Simulation summary

transition-state theory on rev-vdW-DF2//r2SCAN+rVV10 run on a-TiO2 with a surface OH coverage of 4.1 per nm², reaction [C4H10O3P]H* + Hf(NMe2)4 → [C4H10O3P]Hf(NMe2)3* + HNMe2 (Hf(NMe2)4 = tetrakis(dimethylamido)hafnium) at a full inhibitor layer of butylphosphonic acid (bound by BuPO3H2 + OH* → PC4H10O3* + H2O; 3.4 per nm²), less one molecule per cell,, A = 1.46 nm², P = 10 Pa (remark: not checked against measurements; an upper limit; one patch of a glass that a learned potential made; the reference layer relaxed to a lower form; with estimated vibrations) finished: Arrhenius activation energy for product desorption into the gas phase at 250 °C = 0.54 eV, log10 of the desorption rate constant of the gaseous product in s⁻¹ at 250 °C = 12.4, log10 of the reactive sticking probability at 250 °C = 0.0
transition-state theory on optB88-vdW//r2SCAN+rVV10 run on amorphous SiO2 with 4.1 OH per nm², reaction OH* + MeSH → SMe* + H2O (MeSH = methanethiol), 1.45 nm² cell, gas at 10 Pa (remark: not checked against measurements; one patch of a glass that a learned potential made; the reference surface relaxed to a lower form; the slab has a lower form) finished: Arrhenius activation energy for product desorption into the gas phase at 250 °C = 0.35 eV, log10 of the desorption rate constant of the gaseous product in s⁻¹ at 250 °C = 11.7
transition-state theory on rev-vdW-DF2//r2SCAN+rVV10 run on amorphous Ta2O5 with 4.7 OH per nm², reaction O-H* + HfCpCl3 → O-Hf(C5H5)Cl2* + HCl (HfCpCl3 = trichloro(cyclopentadienyl)hafnium), 1.27 nm² cell, gas at 10 Pa (remark: not checked against measurements; one patch of a glass that a learned potential made; other bonds change too; the slab has a lower form; with estimated vibrations) finished: Arrhenius activation energy for product desorption into the gas phase at 250 °C = 0.49 eV, log10 of the desorption rate constant of the gaseous product in s⁻¹ at 250 °C = 11.3
transition-state theory on ωB97M-V//r2SCAN+rVV10 run on a-HfO2 with a surface OH coverage of 6.7 per nm², reaction O-H* + HfI4 → O-HfI3* + HI at a full inhibitor layer of (dimethylamino)trimethylsilane (bound by SiMe3(NMe2) + H* → SiC3H9* + C2H7N; 2.5 per nm²), less one molecule per cell,, A = 1.19 nm², P = 10 Pa (remark: not checked against measurements; one patch of a glass that a learned potential made; the rate leaves out the wait in a deeper state, so may be far too fast; with estimated vibrations) finished: Arrhenius activation energy for product desorption into the gas phase at 250 °C = 0.40 eV, log10 of the desorption rate constant of the gaseous product in s⁻¹ at 250 °C = 11.6